Simulation summary

At the r2SCAN and r2SCAN+rVV10 level, AgCu2NbSe4 (silver copper niobium selenide) in P-42m (remark: signs depend on the cell's orientation) shows an ionic part of the EO coefficient r41 of -0.21 pm/V and an ionic part of the EO coefficient r63 of -0.19 pm/V.
At the r²SCAN level, Pb3Zr2TiO9 (lead zirconium titanium oxide) in P3m1 (remark: signs depend on the cell's orientation) shows an ionic part of the EO coefficient r33 of -12.1 pm/V, an ionic part of the EO coefficient r51 of -11.0 pm/V, an ionic part of the EO coefficient r22 of 6.86 pm/V and an ionic part of the EO coefficient r13 of -4.84 pm/V.